Simulation summary

[PBEsol on r²SCAN geometries] clean Si(100)-p(2×2) (buckled dimers) + 3.4 HCl/nm², recoil ejection of SiCl from the surface, surface-normal impulse toward the vacuum on all of SiCl, linked to the slab by 3 Si–Si bonds, its Si located 1.95 Å below the uppermost atom, 1.18 nm² cell at 0 K (remark: the same calculation in r2SCAN missed its lab check on differences between elements' cohesive energies): neutral SiCl removal energy at frozen geometry = 6.25 eV